Calculated properties

Compound & Symmetry & System & Method & Remark & Result & measured \\
\hline
rock-salt rubidium chloride & No. 225 & neutral v_Cl, 32-atom cell, Rb-rich & PBEsol & doubtful & energy of formation 0.41 eV & - \\
α-silicon nitride & No. 159 & - & LDA & - & a-axis lattice constant 7.724 Å; lattice parameter c 5.599 Å & a = 7.753, c = 5.618 Å (α, X-ray diffraction) \\
L21 ZrCo2Sn(110) surface & - & 4.4 Å film & PBEsol & - & vacuum work function 3.75 eV & - \\
ZrTa5C6 & No. 164 & - & TPSS & - & mean density of states in a window of roughly ±0.4 eV centred on EF 0.301 states/eV per atom & - \\
Hf2CN & P4/mmm & neutral Hf vacancy (next to 4 C and 2 N), 32-atom cell & PBE & - & mean density of states in a window of roughly ±0.4 eV centred on EF 0.209 states/eV per atom & - \\
Mg2SnZn9O12 & No. 157 & - & LDA & doubtful & orientationally averaged effective hole mass (harmonic average) 2.107 m0 & - \\
LaRuSi & No. 129 & As_Si, 1 in 8 & PBE & - & energy of substitution -0.20 eV & - \\
FeCo2Pd & No. 99 & - & EAM (force field) & - & bulk modulus B0 173 GPa & - \\
titanium & - & thin (0001)-oriented layer, about 14 Å thick, with Ag for the outermost Ti & PBE & - & vacuum work function 3.74 eV & - \\
HfZr3O8 & Pmm2 & neutral O vacancy (site 1 of 6), 24-atom cell, from the pure elements & LDA & doubtful: it includes the strain energy of another functional's geometry & energy of formation 6.62 eV & - \\
Zr2Co6Cu6P7 & No. 6 & - & r2SCAN & doubtful: it includes the strain energy of another functional's geometry & formation energy from the elements -0.47 eV atom⁻¹ & - \\
Sc2AlN3 & No. 12 & neutral H_i, 36-atom cell, from the pure elements & LDA & doubtful & energy of formation 0.69 eV & - \\
Ni2GeSi(010) surface & No. 11 & 3.4 Å film & PBEsol & - & vacuum work function 4.52 eV & - \\
In2GaAl3N6 & No. 157 & - & PET-OMAD-S (machine-learned potential) & - & formation energy from the elements -0.79 eV atom⁻¹ & - \\
calcium carbonate & No. 62 & - & r2SCAN & - & formation energy from the elements -2.45 eV atom⁻¹ & formation enthalpy = -2.5022 eV/atom (aragonite, 298 K) \\
HfPtSi2 & No. 31 & - & PBEsol & - & formation energy from the elements -0.70 eV atom⁻¹ & - \\
WGeSi & Cmcm & (001) surface, 9.2 Å film & PBEsol & - & mean density of states in a window of roughly ±0.2 eV centred on EF 0.625 states/eV per atom & - \\
TaNbC & No. 10 & neutral C_i, 24-atom cell & r2SCAN+SOC & doubtful: the average over energy may be far from the value at the Fermi level itself, and can even change the other way & mean density of states in a window of roughly ±0.4 eV centred on EF 0.327 states/eV per atom & - \\
Si3Ge5 & No. 215 & - & PBE & - & volume 22.5 Å³/atom & - \\
L12 MnPt3 & No. 221 & neutral v_Pt, 32-atom cell & PW91 & - & mean density of states in a window of roughly ±0.4 eV centred on EF 0.851 states/eV per atom; spin polarization P close to the Fermi level 28.77 %; largest on-site spin moment 3.841 μB & - \\
Cu2InAlO4 & No. 166 & neutral v_Al, 32-atom cell & PBEsol & - & average outward displacement of the defect's nearest neighbors 0.218 Å; maximum change in position of a host atom 0.226 Å & - \\
1T-titanium diselenide & - & nanosheet, 3 layers & PBE+D3(BJ) & - & cleaving energy 0.61 J/m^2 & - \\
fcc gold(111) surface & - & 11.8 Å film & PBEsol & - & specific surface energy 0.96 J/m^2 & Au (fcc, Fm-3m): mean surface energy = 1.4 J/m² (solid surface tension) \\
disilicon dinitride oxide(110) surface & No. 36 & 14.1 Å film & PBE & - & IP 6.94 eV & - \\